Simulation summary

1. C12H13NO4 (space group No. 2): r²SCAN+rVV10 electron effective mass along a direction 27° from [100] 1.4 m₀, electron effective mass along an axis tilted 17 degrees from [10−1] 2.3 m₀, me* at 4° from the (010) plane normal 12 m₀
2. O5UV (space group No. 57): r²SCAN+U conduction-band effective mass along c 0.65 m₀, conduction-band effective mass along b 0.88 m₀
3. SnS2 (tin(IV) sulfide) (space group No. 194): r²SCAN+rVV10 electron mass m* in the basal (ab) plane 0.37 m₀, conduction-band effective mass along c 1.1 m₀
4. Ag3PS3 (space group R3c): r2SCAN electron mass m* in the basal (ab) plane 0.49 m₀, conduction-band effective mass along c 0.60 m₀
5. LaMoN3 (space group P21/m): r2SCAN conduction-band effective mass along b 0.83 m₀, me* (19° from a*) 0.98 m₀, electron effective mass in a direction tilted 19 degrees from the c axis 3.8 m₀
6. MnO21Pb8Si6 (space group No. 167): r²SCAN+U electron mass m* in the basal (ab) plane 2.1 m₀, conduction-band effective mass along c 1.8 m₀
7. Li2Mg3F8 (space group Cmce): r2SCAN me* along a 0.60 m₀, conduction-band effective mass along c 0.61 m₀, conduction-band effective mass along b 0.61 m₀
8. O6Si2V (space group No. 61): r²SCAN+U conduction-band effective mass along c 7.9 m₀, me* along a 13 m₀
9. InO4ScZn (space group No. 74): r2SCAN conduction-band effective mass along c 0.31 m₀, me* along a 0.31 m₀, conduction-band effective mass along b 0.32 m₀
10. Cd2GeI6 (space group No. 166): r²SCAN+rVV10 electron mass m* in the basal (ab) plane 0.44 m₀, conduction-band effective mass along c 1.0 m₀
11. GaGeNa (space group No. 194): r2SCAN electron mass m* in the basal (ab) plane 0.49 m₀, conduction-band effective mass along c 0.36 m₀
12. HgCd2Se3 (space group Cc): r²SCAN+rVV10 electron effective mass in a direction tilted 18 degrees from the perpendicular to the ab plane 0.057 m₀, electron effective mass perpendicular to that direction 0.058 m₀
13. Ba2O6RuTh (space group No. 12): r2SCAN electron effective mass along an axis tilted 26 degrees from [101] 14 m₀, conduction-band effective mass along b 16 m₀, electron effective mass along an axis tilted 9 degrees from [10−1] 21 m₀
14. ordered Rb0.5K0.5CuF4 (space group No. 82): r2SCAN electron mass m* in the basal (ab) plane 2.5 m₀
15. F8Lu2Sr (space group No. 12): r2SCAN out-of-plane (⊥ ab) electron effective mass m* 0.62 m₀, me* along a 0.67 m₀, conduction-band effective mass along b 0.70 m₀
16. P3Tc (space group No. 62): r2SCAN me* along a 0.92 m₀, conduction-band effective mass along c 1.0 m₀, conduction-band effective mass along b 1.2 m₀
17. C7H5CuN3O2 (space group No. 62): r²SCAN+rVV10 conduction-band effective mass along b 3.9 m₀
18. C7H2BrF4NO (space group No. 2): r²SCAN+rVV10 electron effective mass along a direction 6° from [100] 2.2 m₀, electron effective mass in a direction tilted 15 degrees from the perpendicular to the ab plane 16 m₀, electron effective mass me* (14° off the b-axis) 18 m₀
19. K3S2TaTe2 (space group No. 42): r²SCAN+rVV10 conduction-band effective mass along b 0.61 m₀, me* along a 1.6 m₀, conduction-band effective mass along c 2.6 m₀
20. C5H8N2S (space group Cmcm): r²SCAN+rVV10 conduction-band effective mass along b 1.6 m₀, me* along a 1.7 m₀, conduction-band effective mass along c 1.7 m₀
21. CuO24P6Sb3 (space group No. 146): r2SCAN conduction-band effective mass along c 42 m₀
22. Cs2LiS4V (space group No. 70): r²SCAN+rVV10 me* along a 1.1 m₀, conduction-band effective mass along b 2.3 m₀, conduction-band effective mass along c 2.4 m₀
23. La2O6SrZr (space group No. 146): r2SCAN electron mass m* in the basal (ab) plane 1.2 m₀, conduction-band effective mass along c 0.63 m₀
24. C4N5Rb (space group No. 14): r2SCAN conduction-band effective mass along b 5.0 m₀, conduction-band effective mass along c 7.0 m₀